compound & symmetry & method & enthalpy of formation [eV atom⁻¹] & lab value \\
\hline
Fe2MoO4 & I41/a & r²SCAN+U & -1.60 & - \\
TlAgSe & P6$_{3}$/mmc, no. 194 & r²SCAN+rVV10 & -0.29 & TlAgSe (phase not stated): formation enthalpy -74.3 kJ/mol (298 K, EMF) \\
KNaTl$_{2}$Te$_{4}$ & I422, no. 97 & DFT (r2SCAN) & -0.59 & - \\
MoHg2P2S2 & P3m1 & r²SCAN+rVV10 & -0.40 & - \\
Mg2RuB2 & P4/mbm & DFT (r2SCAN) & 0.03 & - \\
KGdRu$_{4}$P$_{4}$ & P4/mmm, no. 123 & DFT (r2SCAN) & -0.93 & - \\
YbIrAs & P-62m & DFT (r2SCAN) & -1.00 & - \\
NaFeIO$_{6}$ & C2, no. 5 & r²SCAN+U & -1.00 & - \\
Na$_{2}$PdCl$_{6}$ & R$\bar{3}$, no. 148 & DFT (r2SCAN) & -1.26 & - \\
LiYAsH & P$\bar{6}$m2, no. 187 & DFT (PBE) & -0.97 & - \\
LaSbSe & Pnma, no. 62 & vdW-DF3-opt2 & -1.44 & - \\
MnCl4 & P2/c & r²SCAN+rVV10 & -1.17 & - \\
HfGeBr$_{6}$ & R$\bar{3}$, no. 148 & HSE06+D3 & -1.13 & - \\
SrTiF6 & R-3m & hybrid DFT (HSE06) & -3.79 & - \\
NaMn$_{4}$O$_{8}$ & P4$_{1}$, no. 76 & r²SCAN+U & -1.93 & - \\
K$_{6}$O(O$_{2}$)$_{2}$ & C2/m, no. 12 & DFT (PBE) & -1.03 & - \\
A15 Zr$_{3}$Sn & - & DFT (r2SCAN) & -0.40 & - \\
LiMg2MnH6 & Fm-3m & DFT (r2SCAN) & -0.26 & - \\
Mg$_{2}$GeSiO$_{6}$ & R3, no. 146 & DFT (r2SCAN) & -2.65 & - \\
NaAg2PS4 & I-42m & DFT (r2SCAN) & -0.53 & - \\
CaMgNi$_{4}$H$_{4}$ & Pmn2$_{1}$, no. 31 & DFT (r2SCAN) & -0.24 & - \\
CaSn(BO$_{3}$)$_{2}$ & P$\bar{3}$1c, no. 163 & DFT (r2SCAN) & -2.63 & - \\
CuTaS$_{2}$ & Pnma, no. 62 & DFT (r2SCAN) & -0.87 & - \\
CaNiSi$_{2}$ & Cmcm, no. 63 & DFT (PBE) & -0.55 & - \\
MgBe$_{2}$Se$_{3}$ & Cmc2$_{1}$, no. 36 & r²SCAN+rVV10 & -1.08 & - \\
AgGaCl5 & P-1 & r²SCAN+rVV10 & -1.01 & - \\
YNi$_{4}$Cu & P$\bar{6}$m2, no. 187 & DFT (PBEsol) & -0.31 & - \\
KCr$_{2}$F$_{6}$ & F222, no. 22 & r²SCAN+U & -2.90 & - \\
Rb$_{2}$Fe$_{3}$Te$_{4}$ & Ibam, no. 72 & r²SCAN+rVV10 & -0.53 & - \\
RbCr$_{2}$F$_{6}$ & P4mm, no. 99 & r²SCAN+U & -2.94 & - \\
CsKMn$_{3}$S$_{4}$ & C2/m, no. 12 & DFT (r2SCAN) & -1.31 & - \\
MoPt$_{3}$ & P6$_{3}$/mmc, no. 194 & DFT (PBE) & -0.24 & - \\